We ran r2SCAN+rVV10 on a surface Co atom (bonded to 9 Co, and to Cl of the adsorbate; level with the adsorbate-free surface's top heavy atom; one of 11 alike) beside reacted SnCl4 (split into Sn (on Co) and 4 × Cl (on Co)) on bare Co(0001) (coverage 1.19 per nm²) (remark: other products may be lower) and found that its minimum bond distance r_min(Co–Co) is 2.39 Å, its longest Co–Co bond is 2.49 Å and its r(Co_surf–Cl_ads) is 2.35 Å.